Within r2SCAN meta-GGA, a neutral aluminum vacancy defect in cubic AlO6RuSr2 [No. 225] (40-atom cell, from the pure elements) (remark: not the ground state; doubtful: the cells may be in different spin or electronic states, so their differences needn't come from the stated change) is found to have a formation energy of 10.17 eV. Within r2SCAN meta-GGA, a substitutional rubidium impurity at the strontium site (10-fold site) in tetragonal O5Sr3Ti [No. 140] (1 in 12) is found to have a calculated gap between filled and empty levels of 0.000 eV. A neutral arsenic vacancy defect (next to 2 Ga and 2 In) in orthorhombic As2Ga3In3P4 [No. 25] (24-atom cell, from the pure elements) was studied in DFT (PBEsol), where its formation energy equals 2.19 eV. monoclinic ordered In0.6Al0.2Ga0.2P0.4As0.6 [No. 6] was studied in MACE-MPA-0 (machine-learned potential), where its formation energy equals -0.28 eV per atom. Within r2SCAN meta-GGA, tetragonal AgAuY6Zn4 [No. 139] is found to have a volume of 22.8 Å³ per atom. Within r2SCAN meta-GGA, a neutral palladium vacancy defect in monoclinic AuCaPd [No. 12] (36-atom cell) is found to have a mean outward shift of the defect site's first shell of neighbours of -0.043 Å and a largest shift of a host atom of 0.057 Å. A substitutional silicon impurity at the gallium site in tetragonal AuCu2GaTe4 [No. 121] (1 in 4) was studied in r²SCAN+SOC (remark: doubtful: it includes the strain energy of another functional's geometry), where its substitution energy equals 0.70 eV. Within r2SCAN meta-GGA, the (100) face of tetragonal Al2Se4Te [No. 87] (11.2 Å film) is found to have an ionization potential of 6.05 eV.